Calculated properties

| Crystal | Symmetry | System | Functional | Remark | Transverse orbital magnetoresistance Δρ/ρ (averaged over three axes, with field times mean free path at 100 T nm) [%] | Transverse orbital magnetoresistance Δρ/ρ (averaged over three axes, with field times mean free path at 1000 T nm) [%] | Longitudinal orbital magnetoresistance Δρ/ρ (averaged over three axes, with field times mean free path at 100 T nm) [%] | Longitudinal orbital magnetoresistance Δρ/ρ (averaged over three axes, with field times mean free path at 1000 T nm) [%] |
|---|---|---|---|---|---|---|---|---|
| TaZn2 | P63/mmc | r2SCAN structure | HSE06 + Boltzmann transport with a constant mean free path | not checked against measurements | 1.5 | 52 | 0.68 | 15 |